Computed values

Task: estimate the r2SCAN result for a Zn atom (bonded to 4 O; 2.58 Å from the defect) at interstitial H (charge -1; as a hydroxyl; nearest metals In at 2.4 Å, In at 2.5 Å, Zn at 2.6 Å, Zn at 2.8 Å and Ga at 3.1 Å) in reduced-density amorphous InGaZnO4 (ρ = 5.24 g cm⁻³) (remark: not checked against measurements; a learned potential made the glass; metals trap two of the electrons, and in HSE06 such forms are almost never as stable as charge +1; includes a lasting rearrangement of the glass; without the cell's charged background, about 0.2 eV higher per unit of positive charge; with the core hole its sign may differ).
Answer: initial-state ΔBE(Zn 1s) vs. the Zn mean in the defect-free film -0.31 eV and Zn 1s binding energy shift in the initial-state approximation, relative to the same atom without the defect -0.19 eV